Calculated properties

| formula | theory | remark | result |
|---|---|---|---|
| amorphous In14.8Sn8.5Zn8.5W5.2O63.1 | r2SCAN with HSE06's shift | a learned potential made the glass | calculated Tauc gap 2.98 eV; refractive index at 633 nm 2.057 |
| amorphous germanium-sulfur (22 at.% Ge and 78 at.% S) | r2SCAN+rVV10 | a learned potential made the glass | density 2.386 g/cm³; Young's modulus 10.3 GPa; mean coordination 2.44; mean bond length 2.188 Å; formation energy -0.164 eV/atom |
| amorphous Zn20.2Si8.3In7.9Mg7.5O56.1 | r2SCAN with HSE06's shift | a learned potential made the glass | refractive index at 633 nm 1.858 |
| amorphous Al21.9Y8.4Hf8.1O61.6 | DFT (r2SCAN) | a learned potential made the glass | static dielectric constant 13.0 |
| amorphous Al70B25Zr5 oxide | DFT (r2SCAN) | a learned potential made the glass | static dielectric constant 7.85 |
| amorphous Ti12.1Ge10.5Ta9.2O68.2 | r2SCAN+rVV10 | a learned potential made the glass | density 4.933 g/cm³; Young's modulus 72.0 GPa; mean coordination of the cations 4.89; mean bond length 1.869 Å; formation energy -2.68 eV/atom |
| amorphous arsenic-selenium-sulfur (39 at.% As, 42 at.% Se and 19 at.% S) | r2SCAN+rVV10 | a learned potential made the glass | density 4.029 g/cm³; Young's modulus 15.1 GPa; mean coordination 2.39; mean bond length 2.380 Å; formation energy -0.0429 eV/atom |
| amorphous Si28.8Al5.5O65.8 | r2SCAN with HSE06's shift | a learned potential made the glass | calculated Tauc gap 7.08 eV; refractive index at 633 nm 1.489 |
| amorphous Si17.7Al12.8Ti5O64.5 | r2SCAN+rVV10 | a learned potential made the glass | density 2.706 g/cm³; Young's modulus 89.9 GPa; mean coordination of the cations 4.25; mean bond length 1.720 Å; formation energy -3.05 eV/atom |
| amorphous germanium-silicon-tellurium (18 at.% Ge, 12 at.% Si and 70 at.% Te) | r2SCAN with HSE06's shift | a learned potential made the glass; this method failed a lab check: Tauc gap, between like materials | calculated Tauc gap 0.721 eV |
| amorphous gallium-germanium-tellurium-selenium (30 at.% Ga, 27 at.% Ge, 35 at.% Te and 8 at.% Se) | r2SCAN with HSE06's shift | a learned potential made the glass; this method failed a lab check: Tauc gap, between like materials | calculated Tauc gap 0.771 eV |
| amorphous SiC0.731N0.192 (2.371 g/cm3) | r2SCAN+rVV10 | a learned potential made the glass | Young's modulus 178 GPa; mean bond length 1.932 Å; formation energy 0.105 eV/atom; pressure -8.1 GPa |
| amorphous Al17.4Hf12.3Zr6.5O63.8 | DFT (r2SCAN) | a learned potential made the glass | static dielectric constant 14.3 |
| amorphous As38Te46Se16 | r2SCAN with HSE06's shift | a learned potential made the glass | refractive index at 1550 nm 4.189 |
| amorphous Ge30In18Te52 | r2SCAN+rVV10 | a learned potential made the glass | density 5.663 g/cm³; Young's modulus 28.4 GPa; mean coordination 3.18; mean bond length 2.788 Å; formation energy -0.0879 eV/atom |
| amorphous Hf62Si20Al18 oxide | DFT (r2SCAN) | a learned potential made the glass | static dielectric constant 14.3 |